Computed values

Within optB88-vdW, TiIr2 (Pnma) is found to have a volume of 15 Å³/atom. Re2GaC (P-6m2) was studied in PET-OMAD-S (machine-learned potential), where its lowest optical phonon at the zone centre (negative if imaginary) equals 100.2 cm⁻¹.